Computed values

When TaVSi4 in Cm, No. 8 is calculated with HSE06, the calculated band gap is 0.0 eV.